Simulation summary

| compound | symmetry | case | theory | remark | magnetic moment [μB/atom] |
|---|---|---|---|---|---|
| rhombohedral CsMnCl$_3$ | R$\bar{3}$m, no. 166 | -1.5% uniaxial strain along [1-100] | PBEsol | not the ground state | 1.0 |